* SnNaAs (P3m1): PBEsol ΔEf -0.31 eV atom⁻¹
* AlLiSi (F-43m): LDA ΔEf -0.24 eV atom⁻¹
* Be4S3O (P-43m): r2SCAN ΔEf -1.48 eV atom⁻¹
* SnCd2Mg (P4/mmm): HSE06 ΔEf -0.04 eV atom⁻¹